First-principles data

r2SCAN+rVV10 predicts that Hf$_{0.5}$Zr$_{0.5}$O$_{2}$ (Pca2₁) doped with Ti at 6.25% of the cation sublattice ((111) film at +1% biaxial strain, one quasi-random Hf15Zr15Ti2O64 cell, uniform polarization reversal with the polar and spacer layers swapping roles) (remark: not checked against measurements) has an energy of the reversed state relative to the start, with the dopants left in place of 0.1 meV per formula unit, a spontaneous polarization (half the charge switched along c) of 49.3 μC/cm² and a spontaneous polarization (normal to the film) of 28.5 μC/cm².
r2SCAN+rVV10 predicts that Pca2_1 Hf$_{0.5}$Zr$_{0.5}$O$_{2}$:(Y,Ce) with 6.25% Y and 3.12% Ce on the cation sublattice and 1.56% charge-compensating V_O on the O sublattice (stress-free, one quasi-random Zr15Hf14Y2CeO63 cell, lowest unconstrained path found for polarization reversal in 32 formula units) (remark: not checked against measurements) has a switching barrier of 35.5 meV per formula unit.
CCSD(T)//ωB97X-D3(BJ) predicts that the gas-phase dissociative electron attachment e⁻ + GeMe(SiH3) → GeMe + SiH3⁻ (remark: not checked against measurements) has a thermochemical threshold energy at 0 K of 1.02 eV.
B2GP-PLYP-D3(BJ)//ωB97X-D3(BJ) predicts that the gas-phase dissociation SiF3(OCH2CF3) → SiF3 + OCH2CF3 (remark: not checked against measurements) has a bond dissociation energy at 0 K of 5.37 eV.
r²SCAN gives a F$_{\mathrm{i}}$-H$_{\mathrm{i}}$ pair in monoclinic hafnium oxide (space group #14) (charge 0, C1 symmetry, local vibrational mode: the highest of 2, mainly a stretch of O-H) (remark: the neighbours' giving way would lower it by roughly 2%) an anharmonic fundamental wavenumber (along this mode alone) of 3405 cm-1, an anharmonic first-overtone wavenumber of 6610 cm-1, an anharmonic fundamental wavenumber (with D in place of H) of 2516 cm-1, an anharmonic H/D wavenumber ratio of 1.354 and an anharmonic change of the wavenumber (from the harmonic one) of -5.4 %.
transition-state theory on optB88-vdW//r2SCAN+rVV10 (no better than guessing on published processes) predicts that the initial uptake of tricarbonyl(trimethylenemethane)ruthenium after the inhibitor trimethoxy(propyl)silane (100 Pa; a layer with a one-molecule gap in each cell wherever it stays) on a-Si$_{3}$N$_{4}$ (4.3 NH$_{2}$/nm², 4.3 NH/nm²) vs. a-SiO$_{2}$ (4.1 OH/nm²) (precursor at 10 Pa) (remark: r2SCAN+rVV10 missed its lab check on sticking probabilities; first steps on ideal surfaces, not a film's selectivity; one patch of a glass that a learned potential made; the limits are for a further step that takes 1 s or no time; the reference surface relaxed to a lower form; the slab has a lower form; this approach missed its lab check on selectivity) has a lower limit of log10 of the uptake rate on Si3N4 over that on SiO2 (150 °C) of -7.1, a lower limit of log10 of the uptake rate on Si3N4 over that on SiO2 (250 °C) of -2.3, a lower limit of log10 of the uptake rate on Si3N4 over that on SiO2 (350 °C) of -1.7, a upper limit of log10 of the uptake rate on Si3N4 over that on SiO2 (150 °C) of -2.3, a upper limit of log10 of the uptake rate on Si3N4 over that on SiO2 (250 °C) of 7.1 and a upper limit of log10 of the uptake rate on Si3N4 over that on SiO2 (350 °C) of 6.2.
scalar-relativistic ωB97M-V gives the vanadium–tellurium neutral-atom pair in isolation (lowest electronic state found, head-on collision, by centre-of-mass energy) (remark: not checked against measurements) a distance of closest approach (at 1000 eV) of 0.613 Å and a distance of closest approach (at 3000 eV) of 0.4306 Å.
LAK on r2SCAN geometries predicts that a hydroxyl's H at an O vacancy holding two H (charge +2) in amorphous In-Zn oxide (In:Zn = 1:1) (remark: such values missed their lab check, which had only other elements; a learned potential made the glass; some sites aren't minima in HSE06) has a size of the quadrupole coupling C_Q of ²H (mean over 4 sites) of 0.223 MHz, a size of the quadrupole coupling C_Q of ²H (lowest of 4 sites) of 0.163 MHz, a size of the quadrupole coupling C_Q of ²H (highest of 4 sites) of 0.263 MHz and a scatter (1σ) of the size of the quadrupole coupling C_Q of ²H (over 4 sites) of 0.044 MHz.
optB88-vdW//rev-vdW-DF2 predicts that cod adsorbed on Ru(0001) (cod: 1,5-cyclooctadiene) (remark: the same calculation in rev-vdW-DF2 missed its lab check on binding energies) has a harmonic free energy of adsorption at 10 Pa (200 °C) of -0.73 eV, a harmonic free energy of adsorption at 10 Pa (300 °C) of -0.42 eV and a harmonic free energy of adsorption at 10 Pa (400 °C) of -0.11 eV.
r2SCAN-D4/SMD//B3LYP-D4 with 12 explicit outer waters gives the acid dissociation [In(C$_{2}$H$_{6}$O$_{7}$P$_{2}$)(OH)(H$_{2}$O)$_{3}$] ⇌ [In(C$_{2}$H$_{5}$O$_{7}$P$_{2}$)(OH)(H$_{2}$O)$_{3}$]⁻ + H⁺ in water (ligand, in any protonation state: 1-hydroxyethane-1,1-diphosphonate) (remark: the same calculation in ωB97M-V/SMD missed its lab check; the method's mean absolute error on like measurements is 2.6 log units) a pKa at 25 °C of 1.7.
RPBE on rescaled r2SCAN geometries gives cleavage fracture on (111) planes in ruthenium aluminide (space group #221) (cut between atomic planes 0.86 Å apart, with Ru outermost on one side and Al on the other) (remark: not checked against measurements) a relaxed work of separation (both faces together, in the 1×1 cell) of 5.22 J/m², a rigid work of separation (both faces together, unrelaxed) of 5.43 J/m² and a peak traction (in rigid separation, estimated at r2SCAN's peak opening) of 30.8 GPa.
harmonic transition-state theory on RPBE//rev-vdW-DF2 gives the reaction 2 NH2* → NH3* + NH* on Mo/N-terminated β-Mo2N(001) (remark: the barrier may be too low, as DFT didn't follow the whole path) a log10 of the forward rate constant in s⁻¹ (200 °C, per site at unit coverages) of 7.3, a log10 of the forward rate constant in s⁻¹ (300 °C, per site at unit coverages) of 8.3 and a log10 of the forward rate constant in s⁻¹ (400 °C, per site at unit coverages) of 9.0.
ωB97X-D3(BJ) gives the activated complex in the gas-phase protolytic reaction between MoF$_{6}$ and HI that yields MoF$_{5}$I and HF (singlet path) a H-F distance (forming bond) of 1.32 Å and a H-F Mayer bond order (forming bond) of 0.25.
HISS gives the point defect S$_{\mathrm{O}}$ in baddeleyite (zirconia) (on the O site with 3 Zr neighbours at a mean 2.09 Å, net spin 1 μB at charge +3 and 0 μB at charge +2, in a metastable form at charge +2) (remark: it has rearranged away from the named sites; one charge is never the lowest (negative U); such values missed their lab check) a relaxation energy (charge +3, from the geometry of charge +2) of 1.11 eV, a Huang Rhys factor (charge +3, from the geometry of charge +2) of 27, an effective phonon energy (charge +3, along the +3/+2 configuration coordinate) of 36 meV, a relaxation energy (charge +2, from the geometry of charge +3) of 1.20 eV, a Huang Rhys factor (charge +2, from the geometry of charge +3) of 28 and an effective phonon energy (charge +2, along the +3/+2 configuration coordinate) of 37 meV.
ωB97M-V//ωB97X-D3(BJ) gives gaseous CoOBr⁻ (anion of: bromooxocobalt) a ground-state spin multiplicity of 4.
HSE06+D3(BJ)//r2SCAN+rVV10 predicts that Au 6-mer on clean Ge(100) reconstructed p(2×2) with buckled dimers (lowest form found, unreacted with the surface) (remark: the same calculation in r2SCAN+rVV10 missed its lab check; rests on an intact structure that is metastable against reacting with the surface) has a binding energy per atom against free atoms (positive if bound) of 3.18 eV and an energy to split into adsorbed clusters of 4 and 2 atoms of 1.09 eV.